Calculated properties

Crystal; Symmetry; Method; Mean atoms-in-molecules (AIM) basin volume for Tl [Å3]; Mean atoms-in-molecules (AIM) basin volume for Pt [Å3]; Mean atoms-in-molecules (AIM) basin volume for U [Å3]; Mean atoms-in-molecules (AIM) basin volume for O [Å3]
Tl2PtU3O12; R-3m; DFT-r2SCAN; 36.8; 12.2; 14.4; 15.8